Calculations on F-43m BP(110) on P4/nmm TmOI(001) with r²SCAN+rVV10 with HSE06 band edges (remark: 4f levels left out) yield a VBO (BP relative to TmOI) of 0.395 eV and a CBO (BP relative to TmOI) of -1.67 eV.
Calculations on Mg2NiO4 (Cmmm, orthorhombic) with DFT-r2SCAN yield a formation energy ΔE_cp relative to the most competing phases of -35 meV atom⁻¹.